First-principles data

* GaN, Ge_Ga-Be_Ga complex: hybrid DFT (HSE06) complex binding energy for Be_Ga^{-} + Ge_Ga^{+} ⇌ (Be_Ga-Ge_Ga)^{0} (energy released on pairing) 0.50 eV
* 4H-SiC, Si_C-Al_Si complex: hybrid DFT (HSE06) (remark: Al_Si–Si_C(+5) may not be converged) complex binding energy for E_F at the VBM (energy released on pairing) 1.68 eV
* Si, Sb_Si-Ga_Si complex: hybrid DFT (HSE06) complex binding energy for E_F at the VBM (energy released on pairing) 0.64 eV, complex binding energy for E_F at midgap (energy released on pairing) 0.64 eV, complex binding energy for E_F at the CBM (energy released on pairing) 0.64 eV, complex binding energy for neutral pair from neutral constituents (energy released on pairing) 1.78 eV
* HfZrO4 [#7], V_Zr-W_Hf complex, modeled as an ordered alloy: DFT (r2SCAN) (remark: v_Zr can rearrange into a lower defect; a level of W_Hf–v_Zr may be missing) complex binding energy for W_Hf^{2+} + V_Zr^{2-} ⇌ (W_Hf-V_Zr)^{0} (energy released on pairing) 1.15 eV, complex binding energy for W_Hf^{2+} + V_Zr^{4-} ⇌ (W_Hf-V_Zr)^{2-} (energy released on pairing) 1.74 eV, complex binding energy for W_Hf^{+} + V_Zr^{4-} ⇌ (W_Hf-V_Zr)^{3-} (energy released on pairing) 1.16 eV, complex binding energy for W_Hf^{0} + V_Zr^{4-} ⇌ (W_Hf-V_Zr)^{4-} (energy released on pairing) 0.23 eV
* hafnon (HfSiO4), Ti_Hf-La_Hf complex: DFT (r2SCAN) complex binding energy for La_Hf^{+} + Ti_Hf^{0} ⇌ (La_Hf-Ti_Hf)^{+} (energy released on pairing) 0.21 eV, complex binding energy for La_Hf^{0} + Ti_Hf^{0} ⇌ (La_Hf-Ti_Hf)^{0} (energy released on pairing) 0.21 eV, complex binding energy for La_Hf^{-} + Ti_Hf^{0} ⇌ (La_Hf-Ti_Hf)^{-} (energy released on pairing) 0.06 eV, complex binding energy for La_Hf^{-} + Ti_Hf^{-} ⇌ (La_Hf-Ti_Hf)^{2-} (energy released on pairing) -0.22 eV, complex binding energy for La_Hf^{-} + Ti_Hf^{2-} ⇌ (La_Hf-Ti_Hf)^{3-} (energy released on pairing) -0.43 eV
* InGaZnO4 [#10], Hf_In-Al_Ga complex, modeled as an ordered alloy: DFT (r2SCAN) complex binding energy for Al_Ga^{0} + Hf_In^{+} ⇌ (Al_Ga-Hf_In)^{+} (energy released on pairing) 0.06 eV
* monoclinic Ga2O3, O_i-S_O complex: hybrid DFT (HSE06) (remark: S_O–O_i(+4) can rearrange into a lower defect; S_O–O_i(+4) may not be converged; the host may rearrange around S_O–O_i(+4); S_O(+4) may not be converged; the host may rearrange around S_O(+4)) complex binding energy for S_O^{4+} + O_i^{0} ⇌ (S_O-O_i)^{4+} (energy released on pairing) 1.08 eV
* monoclinic ZrO2, V_O-Sr_Zr complex: PBE0 (remark: the host may rearrange around Sr_Zr–v_O(+2); the host may rearrange around Sr_Zr(0)) complex binding energy for Sr_Zr^{0} + V_O^{2+} ⇌ (Sr_Zr-V_O)^{2+} (energy released on pairing) 0.94 eV
* zinc-blende SiGe [F-43m], B on Ge's site next to interstitial F, an ordered alloy: DFT (r2SCAN) (remark: B_Ge–F_i can rearrange into a lower defect; F_i can rearrange into a lower defect) complex binding energy for B_Ge^{-} + F_i^{-} ⇌ (B_Ge-F_i)^{2-} (energy released on pairing) -0.29 eV
* C [Fd-3m], Be on C's site next to Si on C's site: hybrid DFT (HSE06) complex binding energy for Be_C^{0} + Si_C^{0} ⇌ (Be_C-Si_C)^{0} (energy released on pairing) 2.98 eV, complex binding energy for Be_C^{-} + Si_C^{0} ⇌ (Be_C-Si_C)^{-} (energy released on pairing) 0.26 eV, complex binding energy for Be_C^{2-} + Si_C^{0} ⇌ (Be_C-Si_C)^{2-} (energy released on pairing) -1.92 eV
* hexagonal La2O3, V_O-N_O complex: DFT (r2SCAN) (remark: N_O–v_O(+6) has rearranged away from the named sites; N_O–v_O(+6) may not be converged; N_O(+4) may not be converged; a level of N_O–v_O may be missing) complex binding energy for N_O^{4+} + V_O^{2+} ⇌ (N_O-V_O)^{6+} (energy released on pairing) -0.57 eV
* rutile SnO2 [#136], V_Sn-Ta_Sn complex: hybrid DFT (HSE06) (remark: Ta_Sn–v_Sn can rearrange into a lower defect; v_Sn(-4) may not be converged; v_Sn can rearrange into a lower defect) complex binding energy for Ta_Sn^{+} + V_Sn^{4-} ⇌ (Ta_Sn-V_Sn)^{3-} (energy released on pairing) 3.01 eV
* cubic Y2O3 [Ia-3], N on O's site next to a vacancy of Y: hybrid DFT (HSE06) complex binding energy for E_F at midgap (energy released on pairing) 0.95 eV, complex binding energy for neutral pair from neutral constituents (energy released on pairing) 4.46 eV
* cubic Sc2O3 [Ia-3], Mg on Sc's site next to interstitial H: hybrid DFT (HSE06) complex binding energy for E_F at midgap (energy released on pairing) 0.55 eV, complex binding energy for E_F at the CBM (energy released on pairing) -0.20 eV, complex binding energy for neutral pair from neutral constituents (energy released on pairing) 5.24 eV
* ZrSiO4 [I41/amd], F on O's site next to La on Zr's site: hybrid DFT (HSE06) (remark: F_O–La_Zr(-2) has rearranged away from the named sites; the host may rearrange around F_O–La_Zr(-2); the host may rearrange around F_O(-1)) complex binding energy for F_O^{-} + La_Zr^{-} ⇌ (F_O-La_Zr)^{2-} (energy released on pairing) 0.02 eV
* corundum (Al2O3), V_O-Ge_Al complex: hybrid DFT (HSE06) (remark: Ge_Al–v_O can rearrange into a lower defect) complex binding energy for Ge_Al^{+} + V_O^{2+} ⇌ (Ge_Al-V_O)^{3+} (energy released on pairing) -0.91 eV, complex binding energy for Ge_Al^{+} + V_O^{0} ⇌ (Ge_Al-V_O)^{+} (energy released on pairing) 1.95 eV, complex binding energy for Ge_Al^{0} + V_O^{0} ⇌ (Ge_Al-V_O)^{0} (energy released on pairing) 2.19 eV, complex binding energy for Ge_Al^{-} + V_O^{0} ⇌ (Ge_Al-V_O)^{-} (energy released on pairing) 1.46 eV, complex binding energy for Ge_Al^{2-} + V_O^{0} ⇌ (Ge_Al-V_O)^{2-} (energy released on pairing) 2.60 eV
* polar orthorhombic HfO2 [#29], Ti_Hf-Sr_Hf complex: DFT (r2SCAN) complex binding energy for Sr_Hf^{2-} + Ti_Hf^{0} ⇌ (Sr_Hf-Ti_Hf)^{2-} (energy released on pairing) 0.27 eV, complex binding energy for Sr_Hf^{2-} + Ti_Hf^{-} ⇌ (Sr_Hf-Ti_Hf)^{3-} (energy released on pairing) -0.14 eV, complex binding energy for Sr_Hf^{2-} + Ti_Hf^{2-} ⇌ (Sr_Hf-Ti_Hf)^{4-} (energy released on pairing) -0.60 eV
* β-Si3N4, V_Si-Hf_Si complex: DFT (r2SCAN) (remark: Hf_Si–v_Si(-4) may not be converged; Hf_Si–v_Si can rearrange into a lower defect; v_Si(-4) may not be converged; v_Si can rearrange into a lower defect) complex binding energy for Hf_Si^{0} + V_Si^{4-} ⇌ (Hf_Si-V_Si)^{4-} (energy released on pairing) 2.29 eV
* c-In2O3, C_O-Al_In complex: hybrid DFT (HSE06) (remark: the host may rearrange around C_O(+4)) complex binding energy for Al_In^{0} + C_O^{4+} ⇌ (Al_In-C_O)^{4+} (energy released on pairing) 0.90 eV
* alpha-quartz GeO2, H_i-V_Ge complex: PBE0 (remark: v_Ge–H_i(+1) can rearrange into a lower defect; v_Ge–H_i can rearrange into a lower defect; v_Ge can rearrange into a lower defect) complex binding energy for V_Ge^{0} + H_i^{+} ⇌ (V_Ge-H_i)^{+} (energy released on pairing) 1.52 eV
* low quartz (SiO2), S_O-Mg_Si complex: hybrid DFT (HSE06) (remark: Mg_Si–S_O(+3) has rearranged away from the named sites; Mg_Si–S_O(+3) may not be converged; the host may rearrange around Mg_Si–S_O(+3); the host may rearrange around Mg_Si(+1); a lower state of Mg_Si(+1) may be missing; S_O(+2) may not be converged; the host may rearrange around S_O(+2)) complex binding energy for E_F at the VBM (energy released on pairing) 7.17 eV
* AlN, Ca_Al-Be_Al complex: PBE0 complex binding energy for Be_Al^{0} + Ca_Al^{0} ⇌ (Be_Al-Ca_Al)^{0} (energy released on pairing) 0.73 eV, complex binding energy for Be_Al^{-} + Ca_Al^{0} ⇌ (Be_Al-Ca_Al)^{-} (energy released on pairing) 0.65 eV, complex binding energy for Be_Al^{-} + Ca_Al^{-} ⇌ (Be_Al-Ca_Al)^{2-} (energy released on pairing) -0.42 eV
* GaSb, Te_Sb-Te_Sb complex: hybrid DFT (HSE06) complex binding energy for E_F at the VBM (energy released on pairing) -0.22 eV, complex binding energy for E_F at midgap (energy released on pairing) -0.22 eV, complex binding energy for E_F at the CBM (energy released on pairing) -0.22 eV, complex binding energy for neutral pair from neutral constituents (energy released on pairing) -0.22 eV
* ZnO, V_O-Sn_Zn complex: hybrid DFT (HSE06) (remark: Sn_Zn–v_O(+4) may not be converged) complex binding energy for Sn_Zn^{2+} + V_O^{2+} ⇌ (Sn_Zn-V_O)^{4+} (energy released on pairing) -2.12 eV
* zinc-blende GaAs [F-43m], Si on As's site next to a vacancy of Ga: hybrid DFT (HSE06) (remark: Si_As–v_Ga(0) can rearrange into a lower defect; Si_As–v_Ga can rearrange into a lower defect; v_Ga can rearrange into a lower defect) complex binding energy for Si_As^{-} + V_Ga^{0} + h⁺ ⇌ (Si_As-V_Ga)^{0} (energy released on pairing) 1.20 eV
* hexagonal BN, C_N-Al_B complex: hybrid DFT (HSE06) complex binding energy for E_F at the VBM (energy released on pairing) 0.57 eV, complex binding energy for E_F at midgap (energy released on pairing) -0.34 eV, complex binding energy for neutral pair from neutral constituents (energy released on pairing) -0.21 eV
* c-BAs, H_i-V_As complex: DFT (r2SCAN) (remark: v_As–H_i(0) can rearrange into a lower defect; v_As–H_i can rearrange into a lower defect; v_As(0) can rearrange into a lower defect) complex binding energy for V_As^{0} + H_i^{0} ⇌ (V_As-H_i)^{0} (energy released on pairing) 3.66 eV
* MgO, V_Mg-V_Mg complex: DFT (r2SCAN) complex binding energy for V_Mg^{-} + V_Mg^{-} ⇌ (V_Mg-V_Mg)^{2-} (energy released on pairing) 0.00 eV, complex binding energy for V_Mg^{2-} + V_Mg^{-} ⇌ (V_Mg-V_Mg)^{3-} (energy released on pairing) -0.62 eV
* sinoite (Si2N2O), V_N-F_O complex: hybrid DFT (HSE06) (remark: F_O–v_N can rearrange into a lower defect; v_N can rearrange into a lower defect) complex binding energy for F_O^{+} + V_N^{+} ⇌ (F_O-V_N)^{2+} (energy released on pairing) -0.49 eV, complex binding energy for F_O^{-} + V_N^{-} ⇌ (F_O-V_N)^{2-} (energy released on pairing) 0.04 eV
* diamond-cubic Ge [Fd-3m], Ga on Ge's site next to P on Ge's site: hybrid DFT (HSE06) complex binding energy for Ga_Ge^{-} + P_Ge^{+} ⇌ (Ga_Ge-P_Ge)^{0} (energy released on pairing) 0.57 eV